Simulation summary

Pb$_2$LaF$_7$ in I4 by r²SCAN -> magnetic moment 0.00 μB/atom
Ca$_4$P$_6$N$_{12}$Se in I$\bar{4}$3m by r²SCAN -> magnetic moment 0.00 μB/atom
GeO in Pnma by vdW-DF3-opt2 -> magnetic moment 0.00 μB/atom
K2B3ON3 in P321 by r2SCAN+rVV10 -> magnetic moment 0.00 μB/atom
BaAgScTe$_3$ in Pnma by r2SCAN+rVV10 -> magnetic moment 0.00 μB/atom
PdZrTe$_4$ in P2/m by r2SCAN+rVV10 -> magnetic moment 0.00 μB/atom
Na3BaLaO4 in Pm by r²SCAN -> magnetic moment 0.00 μB/atom
CoCuGa$_3$ in P3m1 by r²SCAN -> magnetic moment 0.00 μB/atom
PrRuSn in Pnma by r²SCAN (remark: 4f moments left out) -> magnetic moment 0.00 μB/atom
CsCdPO$_4$ in P31c by r2SCAN+rVV10 -> magnetic moment 0.00 μB/atom
As$_2$O$_3$ in Cc by r²SCAN -> magnetic moment 0.00 μB/atom
NiPdBi$_2$ in Pmma by r²SCAN -> magnetic moment 0.00 μB/atom
cotunnite-type CaH$_2$ by r²SCAN -> magnetic moment 0.00 μB/atom
ScPtIn in P$\bar{6}$2m by r²SCAN -> magnetic moment 0.00 μB/atom
NdZnON in P6$_3$mc by r²SCAN (remark: 4f moments left out) -> magnetic moment 0.00 μB/atom
Cu$_2$SO$_4$ in Fddd by r2SCAN+D4 -> magnetic moment 0.00 μB/atom
Ba$_2$Cu$_7$S$_6$ in Amm2 by r²SCAN -> magnetic moment 0.00 μB/atom
Tm$_2$Ni$_4$InGa in Pmm2 by GGA-PBEsol (remark: 4f moments left out) -> magnetic moment 0.00 μB/atom
CaO$_2$ in C2/c by r2SCAN+rVV10 -> magnetic moment 0.00 μB/atom
TbNiGe$_3$ in Cmmm by r²SCAN (remark: 4f moments left out) -> magnetic moment 0.00 μB/atom
Sr$_{12}$O$_{11}$ in P4/mmm by r2SCAN+rVV10 -> magnetic moment 0.00 μB/atom
Cd$_2$OCl$_2$ in P$\bar{3}$m1 by r2SCAN+rVV10 -> magnetic moment 0.00 μB/atom
HgCd$_2$Cl$_6$ in C2/m by r2SCAN+D4 -> magnetic moment 0.00 μB/atom
La$_2$Pt$_2$O$_7$ in Fd$\bar{3}$m by DFT-LDA -> magnetic moment 0.00 μB/atom
MgZn2N2 in Pmna by r²SCAN -> magnetic moment 0.00 μB/atom
KBF$_4$ in F$\bar{4}$3m by r²SCAN -> magnetic moment 0.00 μB/atom
K$_2$Ba$_2$Ta$_3$O$_{10}$ in I4/mmm by r²SCAN -> magnetic moment 0.00 μB/atom
Ta$_4$WC$_5$ in I4/m by r²SCAN -> magnetic moment 0.00 μB/atom
α-SrAl$_2$O$_4$ by r²SCAN -> magnetic moment 0.00 μB/atom
NaAsSe$_2$ in Cc by r2SCAN+rVV10 -> magnetic moment 0.00 μB/atom
UAl$_4$ in Cmmm by r²SCAN -> magnetic moment 0.00 μB/atom
GaSnO$_3$Cl in R$\bar{3}$ by r2SCAN+rVV10 -> magnetic moment 0.00 μB/atom